At the r2SCANh level, orthorhombic strontium carbodiimide (space group Pnnm) shows a ΔEf of -0.98 eV per atom. Experimentally, SrCN2 (phase not stated) has a formation enthalpy of -72.5 kcal/mol (298 K).
At the r2SCAN meta-GGA level, triclinic thallium antimony disulfide shows a modulus of elasticity in shear of 9 GPa and a tensile modulus of 23 GPa.